DFT results

CsC4O3SF9 in P21 / r2SCAN+rVV10 / maximum phonon wavenumber 1338 cm-1 / highest LO phonon frequency at Γ 1338 cm-1 / DOS-weighted average phonon frequency ω_av 531 cm-1 / Debye temperature from the mean lattice vibrational frequency 1018 K / width of the largest phonon bandgap 205 cm-1 / zero-point energy 98.7 meV per atom
ZnNiCoF6 in P-31c / r2SCAN+U / maximum phonon wavenumber 509 cm-1 / highest LO phonon frequency at Γ 506 cm-1 / DOS-weighted average phonon frequency ω_av 273 cm-1 / Debye temperature from the mean lattice vibrational frequency 525 K / width of the largest phonon bandgap 0 cm-1 / zero-point energy 50.9 meV per atom
VO2 in Pbca / r2SCAN+U (remark: may be too low, without LO-TO splitting) / maximum phonon wavenumber 856 cm-1
YSc3S6 in P21/m / r²SCAN / maximum phonon wavenumber 408 cm-1 / highest LO phonon frequency at Γ 408 cm-1 / DOS-weighted average phonon frequency ω_av 220 cm-1 / Debye temperature from the mean lattice vibrational frequency 422 K / width of the largest phonon bandgap 0 cm-1 / zero-point energy 40.9 meV per atom
Tl5Se2I in I4/mcm / r2SCAN+rVV10 / maximum phonon wavenumber 136 cm-1 / highest LO phonon frequency at Γ 131 cm-1 / DOS-weighted average phonon frequency ω_av 59 cm-1 / Debye temperature from the mean lattice vibrational frequency 114 K / width of the largest phonon bandgap 0 cm-1 / zero-point energy 11.0 meV per atom
MgZnMn2O6 in R3 / r2SCAN+U / maximum phonon wavenumber 722 cm-1 / highest LO phonon frequency at Γ 691 cm-1 / DOS-weighted average phonon frequency ω_av 407 cm-1 / Debye temperature from the mean lattice vibrational frequency 781 K / width of the largest phonon bandgap 43 cm-1 / zero-point energy 75.7 meV per atom
RbY3F10 in Fm-3m / r²SCAN / maximum phonon wavenumber 543 cm-1 / highest LO phonon frequency at Γ 543 cm-1 / DOS-weighted average phonon frequency ω_av 251 cm-1 / Debye temperature from the mean lattice vibrational frequency 481 K / width of the largest phonon bandgap 54 cm-1 / zero-point energy 46.6 meV per atom
CaLaAuTe3 in Cmcm / r2SCAN+rVV10 / maximum phonon wavenumber 185 cm-1 / highest LO phonon frequency at Γ 185 cm-1 / DOS-weighted average phonon frequency ω_av 95 cm-1 / Debye temperature from the mean lattice vibrational frequency 183 K / width of the largest phonon bandgap 0 cm-1 / zero-point energy 17.7 meV per atom
C4H4ON2S in P-1 / r2SCAN+rVV10 / maximum phonon wavenumber 3236 cm-1 / highest LO phonon frequency at Γ 3236 cm-1 / DOS-weighted average phonon frequency ω_av 1047 cm-1 / Debye temperature from the mean lattice vibrational frequency 2008 K / width of the largest phonon bandgap 1294 cm-1 / zero-point energy 194.7 meV per atom
chalcopyrite lithium indium ditelluride / r2SCAN+rVV10 / maximum phonon wavenumber 334 cm-1 / highest LO phonon frequency at Γ 334 cm-1 / DOS-weighted average phonon frequency ω_av 154 cm-1 / Debye temperature from the mean lattice vibrational frequency 296 K / width of the largest phonon bandgap 129 cm-1 / zero-point energy 28.7 meV per atom
SrP8N14 in Cmcm / r²SCAN / maximum phonon wavenumber 1580 cm-1 / highest LO phonon frequency at Γ 1580 cm-1 / DOS-weighted average phonon frequency ω_av 620 cm-1 / Debye temperature from the mean lattice vibrational frequency 1190 K / width of the largest phonon bandgap 10 cm-1 / zero-point energy 115.3 meV per atom
Cs3(B12H12)Cl in R-3m / r²SCAN / maximum phonon wavenumber 2606 cm-1 / DOS-weighted average phonon frequency ω_av 909 cm-1 / Debye temperature from the mean lattice vibrational frequency 1745 K / width of the largest phonon bandgap 1441 cm-1 / zero-point energy 169.1 meV per atom / heat capacity per unit mass at constant volume and 298 K 0.513 J/g·K